| formula | space group | method | remark | mixing enthalpy with respect to P21/m AsSBr and P21/m AsSeBr [meV atom⁻¹] |
|---|---|---|---|---|
| As<sub>4</sub>SeS<sub>3</sub>Br<sub>4</sub> | Cm | HSE06+D3 | doubtful: the cell and its end members may not have kept one structure | -12.11 |
| As<sub>2</sub>SeSBr<sub>2</sub> | Pm | TPSS | doubtful: it includes the strain energy of another functional's geometry | 2.389 |